Calculated properties

formula & case & theory & distance from the Mn atom to its nearest neighbour, C (charge +1) [Å] & distance from the Mn atom to its nearest neighbour, C (charge 0) [Å] & distance from the Mn atom to its nearest neighbour, C (charge -1) [Å] & distance from the Mn atom to its nearest neighbour, C (charge -2) [Å] \\
\hline
diamond (carbon) & Mn interstitial (Mnᵢ) & HSE06 & 1.73 & 1.73 & 1.72 & 1.71 \\